interstitial oxygen near the interface between amorphous SiO$_2$ and amorphous InGaZnO$_4$ in model 2, depth of 1.9 Å in amorphous SiO$_2$ from interface 2, 1 O neighbor(s) in charge state +1, 1 In and 1 Si neighbor(s) in charge state -2
functional: TASK
remark: one site in one model; one charge is only metastable; includes a wider rearrangement of the stack; the defect moves or rebonds away from this site; not converged with the cell's size; the same calculation in HSE06 missed its lab check
transition level above valence band of amorphous InGaZnO4 (-1/-2): -0.17 eV